{"compound": "3C-SiC crystal (F-43m) with 1.5×10²¹ tin atoms per cubic centimeter incorporated on 3.12% of its carbon sites", "system": "periodic array of neutral dopants, at the undoped r2SCAN lattice, no spin-orbit coupling", "method": "LAK on r2SCAN geometries", "remark": "not checked against measurements; the valence band edge is ill-defined", "theoretical mean energy of the second-lowest impurity band in the gap (above the valence band edge) [eV]": 0.91, "theoretical bottom of the second-lowest impurity band in the gap (above the valence band edge) [eV]": 0.78, "theoretical top of the second-lowest impurity band in the gap (above the valence band edge) [eV]": 1.10, "filling of the second-lowest impurity band in the gap [%]": 100, "share on Sn of the second-lowest impurity band in the gap [%]": 33, "share on Sn's neighbors of the second-lowest impurity band in the gap [%]": 20}